Calculated properties

With LAK, we obtain for CuMg2O2Cl2 [I4/mmm] (remark: doubtful: it includes the strain energy of another functional's geometry) a formation energy of -1.7 eV per atom.
With HSE06, we obtain for Li2O [P4_2/mnm] (remark: doubtful: it includes the strain energy of another functional's geometry) a formation energy of -1.9 eV per atom. Experiment gives Li2O (fluorite type, Fm-3m) a formation enthalpy of -142.4 kcal/mol (298 K).